Calculated properties

HSE06 gives Cr2Hf2VReO16 (P-1) a theoretical band-gap energy of 3.28 eV.
HSE06 predicts that Hf₇O₁₆Sn (P1) has a theoretical band-gap energy of 4.99 eV.
HSE06 predicts that RbSr3Cu11FeO16 (Cm) has a theoretical band-gap energy of 2.13 eV.
HSE06 predicts that CdCsP (Cmcm) has a theoretical band-gap energy of 1.20 eV.
HSE06 gives CGe₇In₈O₂₈ (Cm) a theoretical band-gap energy of 3.65 eV.
r2SCAN predicts that Ag₅Cu (P-62m) has a theoretical band-gap energy of 0.00 eV.
HSE06 gives NiP₆Pt₂ (Pbca) a theoretical band-gap energy of 0.38 eV.
HSE06 predicts that GaLiS₄Zn₂ (Pmn2₁) has a theoretical band-gap energy of 3.86 eV.
HSE06 predicts that BiCs₄F₁₂Pb₂Tl (P2₁/m) has a theoretical band-gap energy of 3.34 eV.
HSE06 gives K4PbSnGe2 (I-4) a theoretical band-gap energy of 1.25 eV.
HSEsol gives LiLaAg15Ga8Al7Se32 (P1) a theoretical band-gap energy of 1.88 eV.
r2SCAN+rVV10 predicts that Bi4TeSe5 (P2/m) has a theoretical band-gap energy of 0.87 eV.